Computed values

gaseous TaF2Cl3 by PBE0-D3(BJ) => Ta-F distance (centre to ligand) 1.872 Å, Ta-Cl distance (centre to ligand) 2.264 Å, intrinsic atomic orbital charge on the central Ta 1.66 e, Bader charge on the central Ta 2.85 e
amorphous mixed oxide of indium, gallium and zinc in the atomic proportions 4:1:1, O atom (of a hydroxyl; neighbours In at 2.12 Å (which has 5 O), In at 2.21 Å (6 O), Zn at 2.36 Å (5 O); H at 0.984 Å; 0.98 Å from the defect) at interstitial H (charge +1; as a hydroxyl; nearest metals Ga at 2.5 Å, In at 2.5 Å, In at 2.5 Å, Zn at 2.7 Å and In at 3.3 Å) by HSE06 on r2SCAN geometries (remark: such values missed their lab check; a learned potential made the glass) => quadrupole coupling C_Q of ¹⁷O -4.76 MHz, field-gradient asymmetry η 0.68
wurtzite GaN [P63mc], Pd on Ga's site, net spin 3 μB at charge 0 and 2 μB at charge -1 by HISS => mass-weighted displacement ΔQ between the charge states (0/-1) 1.13 amu^½ Å, largest displacement of an atom between the charge states (0/-1) 0.16 Å
aqueous cleavage of the Si-C bond of Si(CH2SiH3)(OH)2-CH2SiH3 (a cluster model of SiC or SiCO) by water (helped by H2PO4⁻), with 3 extra water molecules treated explicitly, 1 mol L⁻¹ etchant, via a dissociative pathway by ωB97M-V/SMD//B3LYP-D4 (remark: this method missed its lab check) => gas-phase electronic part of the Gibbs energy barrier at 25 °C 57.4 kJ/mol, continuum solvation part of the Gibbs energy barrier at 25 °C 44.9 kJ/mol, zero-point part of the Gibbs energy barrier at 25 °C -2.5 kJ/mol, thermal enthalpy part of the Gibbs energy barrier at 25 °C -1.7 kJ/mol, entropic (-TΔS) part of the Gibbs energy barrier at 25 °C 58.7 kJ/mol
single Si atom adsorbed on a suspended 2H-MoTe2 monolayer by HSE06 (remark: the same atoms are lower as another defect; such sites, shapes and spins missed their lab check) => height of the Si atom above the sheet's outer atomic plane (charge -1) 1.27 Å, Bader charge of the Si atom (charge -1) 0.46 e, distance from the Si atom to its nearest neighbour, Te (charge -2) 2.61 Å, height of the Si atom above the sheet's outer atomic plane (charge -2) 1.24 Å, Bader charge of the Si atom (charge -2) 0.41 e
pristine W(110), reaction HfCp2Cl2 → Hf(C5H5)2Cl* + Cl* (HfCp2Cl2 = dichlorobis(cyclopentadienyl)hafnium) at a full inhibitor layer of acetic acid (bound by AcOH → C2H3O2* + ½ H2; 7.4 per nm²), less one molecule per cell,, surface cell area 1.48 nm² by rev-vdW-DF2//r2SCAN+rVV10 (remark: not checked against measurements; from a constrained structure, not a true saddle; its electronic state is in doubt; the inhibitors move aside, over an unknown barrier) => activation barrier (from the adsorbed state) 2.03 eV
monoclinic Ga2O3, Ga vacancy defect, Ga site in a shell of 4 O, mean radius 1.84 Å, charge states +1 and 0 with net moments of 2 μB and 1 μB respectively by DD-r2SCAN (remark: the same atoms are lower as another defect; one charge is never the lowest (negative U); the host also self-traps holes; such barriers missed their lab check, and real ones can be far lower) => Marcus capture barrier (hole capture at charge 0) 0.21 eV
H2PO4⁻-mediated Si–O bond scission in the SiO2 model cluster SiF3-OSiH3 in water, extra explicit waters: 3, etchant: 1 M, mechanism: associative by r2SCAN-D4/SMD//B3LYP-D4 (remark: this method missed its lab check) => Gibbs energy of the fourth intermediate relative to the separated reactants (adduct, 25 °C) -7.1 kJ/mol, Gibbs energy of the fifth transition state relative to the separated reactants (Si-O breaks, 25 °C) 8.6 kJ/mol, Gibbs energy of the product complex relative to the separated reactants (25 °C) -7.4 kJ/mol
MgO [Fm-3m], B on Mg's site next to a vacancy of O, in its lowest form at each charge by HSE06 (remark: the supercell may bias an open shell's anisotropy; not checked against measurements) => change in formation energy at a hydrostatic volume change of -1.5% (charge +2, Fermi level at the valence band top) 87 meV, change in formation energy at a hydrostatic volume change of +1.5% (charge +2, Fermi level at the valence band top) -96 meV, change in formation energy at -2% biaxial strain in the (001) plane in the most favourable orientation (charge +2, Fermi level at the valence band top) 171 meV, change in formation energy at +2% biaxial strain in the (001) plane in the most favourable orientation (charge +2, Fermi level at the valence band top) -225 meV, change in formation energy at -1% strain under uniaxial stress along [110] in the most favourable orientation (charge +2, Fermi level at the valence band top) 69 meV, change in formation energy at +1% strain under uniaxial stress along [110] in the most favourable orientation (charge +2, Fermi level at the valence band top) 8 meV
clean cobalt (0001) surface, ordered monolayer of the alkyne C6H10 (R-C≡CH → RCC* + ½ H2, R = butyl), coverage 5.44 molecules nm⁻², 2 per surface cell by r2SCAN+rVV10 on rev-vdW-DF2 geometries (remark: not checked against measurements) => reaction energy per molecule (from the uncoated surface and the gas, negative if favourable) -2.13 eV, work function of the uncoated surface 5.11 eV
gaseous BH2OC(CH3)(CHC(CH3)(O)), at 10 Pa with 100 Pa N2 as the bath gas by unimolecular rate theory on ωB97M-V//PBE0-D3(BJ) (remark: this method missed its lab check on main-group rates; faster routes may be missing) => log10 of an upper bound on the total one-step unimolecular decomposition rate in s⁻¹ (100 °C) -18.0, log10 of an upper bound on the total one-step unimolecular decomposition rate in s⁻¹ (200 °C) -10.7, log10 of an upper bound on the total one-step unimolecular decomposition rate in s⁻¹ (300 °C) -5.9, log10 of an upper bound on the total one-step unimolecular decomposition rate in s⁻¹ (400 °C) -2.5, temperature at which an upper bound on the total one-step unimolecular decomposition rate reaches 0.01 s⁻¹ 420 °C
bare Ru(0001), Si atom (bonded to 3 Ru of the surface) of reacted SiI4 (split into Si (on Ru) and 4 × I (on Ru)), coverage 0.99 per nm² by r2SCAN on r2SCAN+rVV10 geometries (remark: other products may be lower) => Bader charge of Si (ground state) 0.53 e, Bader charge of Si (with the core hole, counting its charge) -0.16 e, adsorbate's gain of Bader electrons with the core hole (which overstates the charge transfer) 1.65